First-principles data

- H interstitial in amorphous In-Ga-Zn-O (In:Ga:Zn = 2:2:1), sample #8 (168 atoms), Fermi level at the CBM, relative to ½H₂: DFT-HSE06 (remark: a learned potential made the glass; the activation energy is too high, to judge by measurements) lowest formation energy plus long-range migration barrier (charge +1) 0.16 eV
- H interstitial in amorphous In-Ga-Zn-O (In:Ga:Zn = 10:1:1), sample #5 (177 atoms), Fermi level at the CBM, relative to ½H₂: HISS (remark: a learned potential made the glass; the activation energy is too high, to judge by measurements) lowest formation energy plus long-range migration barrier (charge +1) 0.11 eV
- interstitial H in amorphous Sn-Zn oxide (Sn:Zn = 1:2), 154-atom sample no. 5, Fermi level at the conduction band minimum, against ½H2: DD-PBE0 (remark: a learned potential made the glass; the activation energy is too high, to judge by measurements on In-Ga-Zn oxides) lowest formation energy plus long-range migration barrier (charge +1) 0.56 eV
- H at an interstitial site in amorphous In-Ge oxide (In:Ge = 5:1 at. ratio), sample #2 (155 atoms), Fermi level at the CBM, relative to ½H₂: DFT-r2SCAN (remark: a learned potential made the glass; the activation energy is too high, to judge by measurements on In-Ga-Zn oxides; corrected for the glass's own relaxation) lowest formation energy plus long-range migration barrier (charge +1) -0.54 eV
- H at an interstitial site in amorphous In-Zn oxide (In:Zn = 2:1 at. ratio), sample mean, EF at the conduction-band edge, referenced to ½H₂: DFT-HSE06 (remark: a learned potential made the glass; the activation energy is too high, to judge by measurements) lowest formation energy plus long-range migration barrier (charge +1) -0.26 eV
- H interstitial in amorphous In-W-Zn-O (In:W:Zn = 3:1:2), sample #3 (155 atoms), Fermi level at the CBM, relative to ½H₂: DFT-HSE06 (remark: a learned potential made the glass; the activation energy is too high, to judge by measurements on In-Ga-Zn oxides) lowest formation energy plus long-range migration barrier (charge +1) 0.54 eV
- H at an interstitial site in amorphous In-Mg oxide (In:Mg = 5:1 at. ratio), sample #1 (145 atoms), Fermi level at the CBM, relative to ½H₂: HSE06 (relaxed in HSE06) (remark: a learned potential made the glass; the activation energy is too high, to judge by measurements on In-Ga-Zn oxides) lowest formation energy plus long-range migration barrier (charge +1) -0.08 eV
- H at an interstitial site in amorphous In-Hf oxide (In:Hf = 5:1 at. ratio), sample #2 (155 atoms), Fermi level at the CBM, relative to ½H₂: HSE06 (relaxed in HSE06) (remark: a learned potential made the glass; the activation energy is too high, to judge by measurements on In-Ga-Zn oxides) lowest formation energy plus long-range migration barrier (charge +1) 0.37 eV
- H at an interstitial site in amorphous In-Sn oxide (In:Sn = 9:1 at. ratio), sample #2 (153 atoms), Fermi level at the CBM, relative to ½H₂: DD-PBE0 (remark: a learned potential made the glass; the activation energy is too high, to judge by measurements on In-Ga-Zn oxides) lowest formation energy plus long-range migration barrier (charge +1) -0.28 eV
- H interstitial in amorphous In-Ga-Zn-O (In:Ga:Zn = 3:1:2), sample #3 (168 atoms), Fermi level at the CBM, relative to ½H₂: HSE06 (relaxed in HSE06) (remark: a learned potential made the glass; the activation energy is too high, to judge by measurements; corrected for the glass's own relaxation) lowest formation energy plus long-range migration barrier (charge +1) 0.10 eV
- H interstitial in amorphous In-Ga-Zn-O (In:Ga:Zn = 1:1:2), sample #6 (162 atoms), Fermi level at the CBM, relative to ½H₂: DD-PBE0 (remark: a learned potential made the glass; the activation energy is too high, to judge by measurements) lowest formation energy plus long-range migration barrier (charge +1) 0.59 eV
- H interstitial in amorphous In-Ga-Mg-O (In:Ga:Mg = 1:1:1), sample #6 (154 atoms), Fermi level at the CBM, relative to ½H₂: HISS (remark: a learned potential made the glass; the activation energy is too high, to judge by measurements on In-Ga-Zn oxides) lowest formation energy plus long-range migration barrier (charge +1) 0.98 eV